Calculated properties

Crystal	Space group	System	Theory	Result
MgSiN2	Pmc21	bands: hse06, direction: fastest, kelvin: 600, field: 100, length: 50	ensemble Monte Carlo (on r2SCAN's valleys corrected by HSE06)	maximum drift velocity of electrons at 600 K 1.94 10⁷ cm/s; field at which electrons reach 90% of their maximum velocity at 600 K 340 kV/cm; fall of the electrons' velocity between the field of its maximum and twice that field at 600 K 16 %; drift velocity of electrons at 100 kV/cm and 600 K 0.84 10⁷ cm/s; mean energy of electrons at 100 kV/cm and 600 K 0.093 eV; mean velocity of electrons over their first 50 nm at 100 kV/cm and 600 K 0.79 10⁷ cm/s
P2O5	Fdd2	bands: hse06, direction: fastest, kelvin: 600, field: 100, length: 50	ensemble Monte Carlo (on r2SCAN's valleys corrected by HSE06)	maximum drift velocity of electrons at 600 K 1.55 10⁷ cm/s; field at which electrons reach 90% of their maximum velocity at 600 K 1100 kV/cm; field at the electrons' peak velocity at 600 K 1700 kV/cm; fall of the electrons' velocity between the field of its maximum and twice that field at 600 K 21 %; drift velocity of electrons at 100 kV/cm and 600 K 0.23 10⁷ cm/s; mean energy of electrons at 100 kV/cm and 600 K 0.083 eV